First-principles data

Crystal  Method  Result
Σ3(111) grain boundary in Mo with a vacancy at the compressed site (2-fold supercell)  r²SCAN (our DFT code, on a learned potential's structure)  grain boundary specific resistivity 0.825 fΩ m²
Se-for-Ge substitution at plane 3, site 3 (3 Ge + 1 Si coordination) in a-Ti0.62(Si,Ge)0.38-on-Si0.5Ge0.5 contact sample 4  r²SCAN  volume change on adding the dopant 1.70 Å³; residual energy E_res after removing the dopant 3e-05 eV; magnitude of the volume change remaining once the dopant is removed 0.0048 Å³
O on Ti(0001) under +3% strain  the mean of r²SCAN and BEEF-vdW  ΔE_ads(O, θ = 1/4 ML) -6.14 eV; E_ads(O) from 1/4 to 1/2 ML -5.87 eV; energy change on swapping the surface and subsurface layers under oxygen 0.00 eV per atom
a Σ19(116) grain boundary in Mo with S in hole 1 and O in hole 2 and O for its tight atom  r²SCAN (our DFT code, on a learned potential's structure, lead ang: 30, mesh ang: 28, transmission mesh ang: 130)  grain boundary specific resistivity 1.414 fΩ m²
Σ5(310) grain boundary in cobalt with phosphorus segregated to interstitial site 1  r²SCAN  excess volume 0.543 Å; grain boundary specific resistivity 1.022 fΩ m²
oxygen adsorbed on a single atomic layer of molybdenum on tungsten (110) after a dose of 116 langmuir of O2 at 400 kelvin  kinetic Monte Carlo on r²SCAN (VASP, hop ceiling: 3, lattice side: 72)  O_ads coverage 0.78 ML
boron incorporated on the silicon site surrounded by 2 Ti, 2 Ge and 2 Si (plane 1, site 3) in sample 4 of Si0.5Ge0.5 contacted with amorphous Ti0.33(Si,Ge)0.67  HSE06 with spin–orbit coupling  segregation energy relative to the bulk -0.59 eV; electron barrier height shift 0.100 eV
Si hopping along O-Si⁴⁺-O at a Si(110)/SiO2 interface, model A (around 12: Si-O-Si 131° and 129°) at -0.1% strain  HSE06 (VASP, on a learned potential's structure, mesh: 2)  formation energy (reference: atom in c-Si) 3.90 eV